First-principles data

Li2TlGaSe2Te2 (P1) was studied in PET-OMAD-S (machine-learned potential), where its energy of formation equals -0.58 eV per atom.